DFT results

| Formula | Symmetry | System | Functional | Remark | Result |
|---|---|---|---|---|---|
| PtAl | P213 | antisite disorder, long-range order parameter 0.75, where 1 is ordered and 0 random | LDA on PBEsol geometries | - | electronic density of states at the Fermi energy, N(EF) 0.29 states/(eV atom); E − E_perfect per atom 0.204 eV atom⁻¹ |
| AlRu | #221 | random distribution of Cu on the Ru sublattice, c = 2.8/100 per lattice site, or 6% relative to Ru sites only | r2SCAN on PBEsol geometries | - | electronic density of states at the Fermi energy, N(EF) 0.70 states/(eV atom) |
| Ta | #229 | free-standing wire, 0.44 nm across and running along [110],, 4 atoms in one repeat length | r2SCAN | magnetic here, unlike the bulk, perhaps spuriously; another spin state competes | electronic density of states at the Fermi energy, N(EF) 0.574 states/(eV atom) |
| Mo2N | I41/amd | randomly placed Mo vacancies, 6.2 per 100 lattice sites, or 9% of the Mo sites | LDA on PBEsol geometries | the perfect host distorts too; even the perfect host changes shape in PBEsol, so it may not keep this structure | electronic density of states at the Fermi energy, N(EF) 0.49 states/(eV atom) |
| AlNi | #221 | randomly distributed Ni vacancies, c = 6.1/100 per lattice site, or 12% relative to Ni sites only | r2SCAN on PBEsol geometries | - | electronic density of states at the Fermi energy, N(EF) 0.38 states/(eV atom) |
| MoP | #187 | isolated 1.12 nm thick (10-10) slab, 8 atomic planes, different top and bottom terminations (top: P), ordered array of 9.7 Cl adatoms per nm² on the upper surface | RPBE on rescaled r2SCAN geometries | - | DOS at EF per conductor atom 0.592 states/(eV atom) |
| Au | #225 | free-standing wire, 0.77 nm across and running along [111],, 19 atoms in one repeat length | RPBE on rescaled r2SCAN geometries | partly reconstructed from the ideal cut | electronic density of states at the Fermi energy, N(EF) 0.379 states/(eV atom) |
| IrSi | #62 | free-standing wire, 0.58 nm across and running along [010],, 6-atom Ir3Si3 repeat unit | r2SCAN | magnetic here, unlike the bulk, perhaps spuriously; its moments gain little, and may vanish with more k-points | electronic density of states at the Fermi energy, N(EF) 0.263 states/(eV atom) |
| Mo | Im-3m | free-standing 0.89 nm thick (110) film, 4 atomic layers | RPBE on rescaled r2SCAN geometries | - | electronic density of states at the Fermi energy, N(EF) 0.951 states/(eV atom) |
| NiSi | #62 | free-standing wire, 1.26 nm across and running along [001],, 58-atom Ni29Si29 repeat unit | PBEsol on rescaled r2SCAN geometries | partly reconstructed from the ideal cut | electronic density of states at the Fermi energy, N(EF) 0.392 states/(eV atom) |
| Ru | #194 | isolated 0.64 nm thick (0001) slab, 3-atomic-layer slab, ordered Cl adsorption on the top side at a coverage of 7.9 × 10¹⁴ atoms/cm² | PBEsol on rescaled r2SCAN geometries | - | DOS at EF per conductor atom 0.820 states/(eV atom) |
| W | #229 | isolated 3.02 nm thick (111) slab, 33-layer slab | RPBE on rescaled r2SCAN geometries | - | electronic density of states at the Fermi energy, N(EF) 0.448 states/(eV atom) |
| Ir | Fm-3m | free-standing 0.77 nm thick (100) film, 4 atomic layers, with 6.7 O atoms/nm² adsorbed in an ordered layer on the top face | r2SCAN | - | DOS at EF per conductor atom 1.27 states/(eV atom) |
| a-ZrN | - | prepared by the melt-quenching technique | PBEsol | a learned potential made the glass | Fermi-level density of states 0.37 states/(eV atom); energy above the Fm-3m crystal 0.525 eV/atom |
| Al3Sc | Pm-3m | free-standing 0.71 nm thick (111) film, 3 atomic layers, with 3.5 H atoms/nm² adsorbed in an ordered layer on the top face | PBEsol on rescaled r2SCAN geometries | - | DOS at EF per conductor atom 0.405 states/(eV atom) |
| RuSi | #221 | isolated 0.76 nm thick (111) slab, 9-atomic-layer slab with two Si-terminated surfaces | PBEsol on rescaled r2SCAN geometries | - | electronic density of states at the Fermi energy, N(EF) 0.424 states/(eV atom) |